Computed values

Q: What does binary-encounter-Bethe (BEB) theory on G0W0 levels//ωB97X-D3(BJ) give for gaseous ZrF2(NMe2) (name: (dimethylamido)difluorozirconium) (remark: not checked against measurements)?
A: The electron-impact total ionization cross section (TICS) at 50 eV is 14.0 Å², the electron-impact total ionization cross section (TICS) at 70 eV is 15.2 Å², the electron-impact total ionization cross section (TICS) at 100 eV is 15.2 Å², the electron-impact total ionization cross section (TICS) at 200 eV is 12.6 Å², the electron-impact total ionization cross section (TICS) at 500 eV is 7.66 Å² and the electron-impact total ionization cross section (TICS) at 1000 eV is 4.72 Å².

Task: estimate the binary-encounter-Bethe (BEB) theory on G0W0 levels//ωB97X-D3(BJ) result for gaseous Sb(NMe2)2 (name: bis(dimethylamido)antimony) (remark: not checked against measurements).
Answer: electron-impact total ionization cross section (TICS) at 50 eV 22.0 Å², electron-impact total ionization cross section (TICS) at 70 eV 22.7 Å², electron-impact total ionization cross section (TICS) at 100 eV 21.7 Å², electron-impact total ionization cross section (TICS) at 200 eV 16.8 Å², electron-impact total ionization cross section (TICS) at 500 eV 9.66 Å² and electron-impact total ionization cross section (TICS) at 1000 eV 5.81 Å²

Task: estimate the binary-encounter-Bethe (BEB) theory on G0W0 levels//ωB97X-D3(BJ) result for gaseous InEt (name: ethylindium) (remark: not checked against measurements).
Answer: electron-impact total ionization cross section (TICS) at 50 eV 11.1 Å², electron-impact total ionization cross section (TICS) at 70 eV 11.4 Å², electron-impact total ionization cross section (TICS) at 100 eV 11.0 Å², electron-impact total ionization cross section (TICS) at 200 eV 8.69 Å², electron-impact total ionization cross section (TICS) at 500 eV 5.18 Å² and electron-impact total ionization cross section (TICS) at 1000 eV 3.18 Å²

Task: estimate the binary-encounter-Bethe (BEB) theory on G0W0 levels//ωB97X-D3(BJ) result for gaseous InMe(SiH3) (name: methyl(silyl)indium) (remark: not checked against measurements).
Answer: electron-impact total ionization cross section (TICS) at 50 eV 13.0 Å², electron-impact total ionization cross section (TICS) at 70 eV 13.1 Å², electron-impact total ionization cross section (TICS) at 100 eV 12.4 Å², electron-impact total ionization cross section (TICS) at 200 eV 9.57 Å², electron-impact total ionization cross section (TICS) at 500 eV 5.59 Å² and electron-impact total ionization cross section (TICS) at 1000 eV 3.40 Å²

Q: What does binary-encounter-Bethe (BEB) theory on G0W0 levels//ωB97X-D3(BJ) give for gaseous Ag(PF3) (name: (trifluorophosphine)silver) (remark: not checked against measurements)?
A: The electron-impact total ionization cross section (TICS) at 50 eV is 10.8 Å², the electron-impact total ionization cross section (TICS) at 70 eV is 11.8 Å², the electron-impact total ionization cross section (TICS) at 100 eV is 12.1 Å², the electron-impact total ionization cross section (TICS) at 200 eV is 10.5 Å², the electron-impact total ionization cross section (TICS) at 500 eV is 6.74 Å² and the electron-impact total ionization cross section (TICS) at 1000 eV is 4.24 Å².

Task: estimate the binary-encounter-Bethe (BEB) theory on G0W0 levels//ωB97X-D3(BJ) result for gaseous InMe2(OH2) (name: aquadimethylindium) (remark: not checked against measurements).
Answer: electron-impact total ionization cross section (TICS) at 50 eV 13.7 Å², electron-impact total ionization cross section (TICS) at 70 eV 14.3 Å², electron-impact total ionization cross section (TICS) at 100 eV 13.9 Å², electron-impact total ionization cross section (TICS) at 200 eV 11.2 Å², electron-impact total ionization cross section (TICS) at 500 eV 6.75 Å² and electron-impact total ionization cross section (TICS) at 1000 eV 4.15 Å²

Task: estimate the binary-encounter-Bethe (BEB) theory on G0W0 levels//ωB97X-D3(BJ) result for gaseous Fe(CO)4(CNMe) (name: tetracarbonyl(methyl isocyanide)iron) (remark: not checked against measurements).
Answer: electron-impact total ionization cross section (TICS) at 50 eV 20.0 Å², electron-impact total ionization cross section (TICS) at 70 eV 22.3 Å², electron-impact total ionization cross section (TICS) at 100 eV 22.8 Å², electron-impact total ionization cross section (TICS) at 200 eV 19.7 Å², electron-impact total ionization cross section (TICS) at 500 eV 12.4 Å² and electron-impact total ionization cross section (TICS) at 1000 eV 7.76 Å²

Q: What does binary-encounter-Bethe (BEB) theory on G0W0 levels//ωB97X-D3(BJ) give for gaseous NbO(NH2)2 (name: diamidooxoniobium) (remark: not checked against measurements)?
A: The electron-impact total ionization cross section (TICS) at 50 eV is 11.8 Å², the electron-impact total ionization cross section (TICS) at 70 eV is 12.6 Å², the electron-impact total ionization cross section (TICS) at 100 eV is 12.4 Å², the electron-impact total ionization cross section (TICS) at 200 eV is 10.0 Å², the electron-impact total ionization cross section (TICS) at 500 eV is 6.02 Å² and the electron-impact total ionization cross section (TICS) at 1000 eV is 3.68 Å².

Q: What does binary-encounter-Bethe (BEB) theory on G0W0 levels//ωB97X-D3(BJ) give for gaseous SiH2Ph (name: dihydrido(phenyl)silicon) (remark: not checked against measurements)?
A: The electron-impact total ionization cross section (TICS) at 50 eV is 17.8 Å², the electron-impact total ionization cross section (TICS) at 70 eV is 18.4 Å², the electron-impact total ionization cross section (TICS) at 100 eV is 17.6 Å², the electron-impact total ionization cross section (TICS) at 200 eV is 13.5 Å², the electron-impact total ionization cross section (TICS) at 500 eV is 7.76 Å² and the electron-impact total ionization cross section (TICS) at 1000 eV is 4.66 Å².

Task: estimate the binary-encounter-Bethe (BEB) theory on G0W0 levels//ωB97X-D3(BJ) result for gaseous ScMe (name: methylscandium) (remark: not checked against measurements; spin-contaminated).
Answer: electron-impact total ionization cross section (TICS) at 50 eV 9.08 Å², electron-impact total ionization cross section (TICS) at 70 eV 9.03 Å², electron-impact total ionization cross section (TICS) at 100 eV 8.43 Å², electron-impact total ionization cross section (TICS) at 200 eV 6.37 Å², electron-impact total ionization cross section (TICS) at 500 eV 3.62 Å² and electron-impact total ionization cross section (TICS) at 1000 eV 2.17 Å²

Q: What does binary-encounter-Bethe (BEB) theory on G0W0 levels//ωB97X-D3(BJ) give for gaseous GaMe(OEt) (name: ethoxo(methyl)gallium) (remark: not checked against measurements)?
A: The electron-impact total ionization cross section (TICS) at 50 eV is 13.5 Å², the electron-impact total ionization cross section (TICS) at 70 eV is 14.4 Å², the electron-impact total ionization cross section (TICS) at 100 eV is 14.1 Å², the electron-impact total ionization cross section (TICS) at 200 eV is 11.5 Å², the electron-impact total ionization cross section (TICS) at 500 eV is 7.02 Å² and the electron-impact total ionization cross section (TICS) at 1000 eV is 4.37 Å².

Q: What does binary-encounter-Bethe (BEB) theory on G0W0 levels//ωB97X-D3(BJ) give for gaseous Fe(CO)3(N2) (name: tricarbonyl(dinitrogen)iron) (remark: not checked against measurements)?
A: The electron-impact total ionization cross section (TICS) at 50 eV is 14.1 Å², the electron-impact total ionization cross section (TICS) at 70 eV is 15.8 Å², the electron-impact total ionization cross section (TICS) at 100 eV is 16.4 Å², the electron-impact total ionization cross section (TICS) at 200 eV is 14.4 Å², the electron-impact total ionization cross section (TICS) at 500 eV is 9.28 Å² and the electron-impact total ionization cross section (TICS) at 1000 eV is 5.85 Å².

Q: What does binary-encounter-Bethe (BEB) theory on G0W0 levels//ωB97X-D3(BJ) give for gaseous Ir(PH3) (name: (phosphine)iridium) (remark: not checked against measurements)?
A: The electron-impact total ionization cross section (TICS) at 50 eV is 14.4 Å², the electron-impact total ionization cross section (TICS) at 70 eV is 14.4 Å², the electron-impact total ionization cross section (TICS) at 100 eV is 13.5 Å², the electron-impact total ionization cross section (TICS) at 200 eV is 10.3 Å², the electron-impact total ionization cross section (TICS) at 500 eV is 5.88 Å² and the electron-impact total ionization cross section (TICS) at 1000 eV is 3.52 Å².

Task: estimate the binary-encounter-Bethe (BEB) theory on G0W0 levels//ωB97X-D3(BJ) result for gaseous CoCp(CO)(OH2) (name: aqua(carbonyl)(cyclopentadienyl)cobalt) (remark: not checked against measurements; a ground state's spin is unsure).
Answer: electron-impact total ionization cross section (TICS) at 50 eV 20.3 Å², electron-impact total ionization cross section (TICS) at 70 eV 22.0 Å², electron-impact total ionization cross section (TICS) at 100 eV 22.1 Å², electron-impact total ionization cross section (TICS) at 200 eV 18.7 Å², electron-impact total ionization cross section (TICS) at 500 eV 11.7 Å² and electron-impact total ionization cross section (TICS) at 1000 eV 7.28 Å²

Q: What does binary-encounter-Bethe (BEB) theory on G0W0 levels//ωB97X-D3(BJ) give for gaseous Nb(OH)4 (name: tetrahydroxoniobium) (remark: not checked against measurements)?
A: The electron-impact total ionization cross section (TICS) at 50 eV is 12.3 Å², the electron-impact total ionization cross section (TICS) at 70 eV is 13.5 Å², the electron-impact total ionization cross section (TICS) at 100 eV is 13.6 Å², the electron-impact total ionization cross section (TICS) at 200 eV is 11.4 Å², the electron-impact total ionization cross section (TICS) at 500 eV is 7.05 Å² and the electron-impact total ionization cross section (TICS) at 1000 eV is 4.36 Å².

Task: estimate the binary-encounter-Bethe (BEB) theory on G0W0 levels//ωB97X-D3(BJ) result for gaseous AlHPh (name: hydrido(phenyl)aluminium) (remark: not checked against measurements).
Answer: electron-impact total ionization cross section (TICS) at 50 eV 17.8 Å², electron-impact total ionization cross section (TICS) at 70 eV 18.2 Å², electron-impact total ionization cross section (TICS) at 100 eV 17.2 Å², electron-impact total ionization cross section (TICS) at 200 eV 13.2 Å², electron-impact total ionization cross section (TICS) at 500 eV 7.56 Å² and electron-impact total ionization cross section (TICS) at 1000 eV 4.53 Å²

Task: estimate the binary-encounter-Bethe (BEB) theory on G0W0 levels//ωB97X-D3(BJ) result for gaseous Fe(C2H4)(CO)3 (name: tricarbonyl(ethylene)iron) (remark: not checked against measurements; a ground state's spin is unsure).
Answer: electron-impact total ionization cross section (TICS) at 50 eV 16.9 Å², electron-impact total ionization cross section (TICS) at 70 eV 18.6 Å², electron-impact total ionization cross section (TICS) at 100 eV 19.0 Å², electron-impact total ionization cross section (TICS) at 200 eV 16.3 Å², electron-impact total ionization cross section (TICS) at 500 eV 10.3 Å² and electron-impact total ionization cross section (TICS) at 1000 eV 6.43 Å²

Task: estimate the binary-encounter-Bethe (BEB) theory on G0W0 levels//ωB97X-D3(BJ) result for gaseous Rh(EtCp) (name: (ethylcyclopentadienyl)rhodium) (remark: not checked against measurements).
Answer: electron-impact total ionization cross section (TICS) at 50 eV 26.0 Å², electron-impact total ionization cross section (TICS) at 70 eV 27.0 Å², electron-impact total ionization cross section (TICS) at 100 eV 26.0 Å², electron-impact total ionization cross section (TICS) at 200 eV 20.5 Å², electron-impact total ionization cross section (TICS) at 500 eV 12.0 Å² and electron-impact total ionization cross section (TICS) at 1000 eV 7.28 Å²

Task: estimate the binary-encounter-Bethe (BEB) theory on Hartree-Fock orbitals with an ωB97M-V threshold result for gaseous Cr(CO)4(NH3) (name: amminetetracarbonylchromium) (remark: not checked against measurements; its ionization threshold is unsure).
Answer: electron-impact total ionization cross section (TICS) at 50 eV 14.9 Å², electron-impact total ionization cross section (TICS) at 70 eV 16.7 Å², electron-impact total ionization cross section (TICS) at 100 eV 17.3 Å², electron-impact total ionization cross section (TICS) at 200 eV 15.0 Å², electron-impact total ionization cross section (TICS) at 500 eV 9.45 Å² and electron-impact total ionization cross section (TICS) at 1000 eV 5.90 Å²

Q: What does binary-encounter-Bethe (BEB) theory on G0W0 levels//ωB97X-D3(BJ) give for gaseous HfCp2Cl (name: chlorobis(cyclopentadienyl)hafnium) (remark: not checked against measurements)?
A: The electron-impact total ionization cross section (TICS) at 50 eV is 31.9 Å², the electron-impact total ionization cross section (TICS) at 70 eV is 33.0 Å², the electron-impact total ionization cross section (TICS) at 100 eV is 31.6 Å², the electron-impact total ionization cross section (TICS) at 200 eV is 24.6 Å², the electron-impact total ionization cross section (TICS) at 500 eV is 14.2 Å² and the electron-impact total ionization cross section (TICS) at 1000 eV is 8.56 Å².